{"compound": "HfO2(-111) (monoclinic, hydroxylated, 2.3 terminal OH nm⁻² + 2.3 bridging OH nm⁻²)", "system": "Cl atom (in C2H6ClSi; bonded to Si, and to Hf of the surface) of reacted SiMe2Cl2 (split into C2H6ClSi (on Hf and O) and Cl (on Hf)), surface coverage 0.76 nm⁻²", "method": "r2SCAN on r2SCAN+rVV10 geometries", "remark": "other products may be lower", "ground-state q_Bader(Cl) [e]": -0.77, "Bader charge on core-ionised Cl, counting the hole's positive charge [e]": -0.02, "Bader electrons gained by the adsorbate upon core-hole creation (overestimates the charge transfer)": 0.16}